Computed values

Within DFT (r2SCAN), MnFeCoNi [R3m] is found to have a magnetic moment per atom of 2.05 μB per atom. Measurements on MnFeCoNi (fcc, Fm-3m) find a saturation moment per atom of 0.19 μB (as-cast, not at 0 K). Within PET-MAD-S 1.6 (machine-learned potential), CdHg3MgSe5 [Imm2] is found to have a cell volume per atom of 28.9 Å^3/atom. Within DFT (LDA), InGe2Te3 [Immm] (+3% biaxial strain in the (001) plane, other dimensions held) is found to have an electronic DOS in a window of about ±0.2 eV centered on the Fermi energy of 0.384 states/eV per atom. Within DFT (r2SCAN), FrKMnF5 [Pmmm] is found to have a bulk elastic modulus of 25 GPa. Within HISS, In2Al3AsBi4 [R3m] is found to have a cell volume per atom of 31.9 Å^3/atom. Ac2SeTeH2 [P-3m1] was studied in SevenNet-l3i5 (machine-learned potential), where its ΔHf equals -1.36 eV/atom. In5Ga3Te4Se4 [P3m1] was studied in HSE06+D3 (remark: doubtful: the cell may not be fully relaxed), where its lattice constant c equals 34.46 Å. CdZn7Se8 [P3m1] was studied in MACE-MPA-0 (machine-learned potential), where its lowest zone-centre optic mode frequency (negative when imaginary) equals 22.33 cm-1.